Q: What does r2SCAN give for 119Sn Mössbauer spectroscopy of Heusler Pd2HfSn?
A: The tin isomer shift referenced to SnO2 or CaSnO3 is 1.31 mm/s and the quadrupole splitting ΔE_Q of Sn is 0.00 mm/s.

Q: What does r2SCAN+U shifted to the HSE06 gap give for the sodium aluminum vanadium fluoride Na2AlVF7 [Imma]?
A: The refractive index n along [100] at λ = 589 nm is 1.43, the real part of the refractive index for E ∥ b at 589 nm is 1.41 and the n (E ∥ c, λ = 589 nm) is 1.41.

Task: estimate the r2SCAN+rVV10 result for intermetallic RbBi [P2_1/c].
Answer: occupation n_4p per Rb atom 6.0, centroid of the occupied Rb 4p PDOS (E_VBM = 0) -12.25 eV, occupation n_6s per Bi atom 1.8, centroid of the occupied Bi 6s PDOS (E_VBM = 0) -10.23 eV, occupation n_6p per Bi atom 3.8 and centroid of the occupied Bi 6p PDOS (E_VBM = 0) -1.63 eV

Task: estimate the r2SCAN+rVV10 result for Ba3NSe [C2/c].
Answer: Drude plasma frequency 0.20 eV, RMS Fermi velocity 1.54 ×10⁵ m/s, smallest intraband plasma frequency 0.12 eV and ħω_p (max) 0.27 eV

Task: estimate the r2SCAN result for AgAlGeS4 [I-4].
Answer: valence-band hole effective mass within the ab plane 1.5 mₑ and m*_h,∥c 2.9 mₑ

Task: estimate the r2SCAN result for Sr2NpO5(OH) [P1].
Answer: heat of formation -2.71 eV per atom

Q: What does r2SCAN give for alpha-ThNi2P2?
A: The imaginary dielectric function ε_2 (interband only) at 3 eV is 12 and the imaginary dielectric function ε_2 (interband only) at 5 eV is 8.6.

Q: What does r2SCAN+U give for the strontium iron oxide Sr3Fe2O8 [R-3m]?
A: The average Bader volume of Sr is 16.2 Å3, the average Bader volume of Fe is 7.8 Å3 and the average Bader volume of O is 14.1 Å3.